{"compound": "BMe3 adsorbed on bare Ge(100), with buckled dimers (p(2×2))", "system": "coverage 0.78 per nm², intact", "method": "r2SCAN+rVV10", "shortest bond length between an B atom of the adsorbate and an Ge atom of the surface [Å]": 2.29, "largest change in B–C bond distance upon adsorption [Å]": 0.046}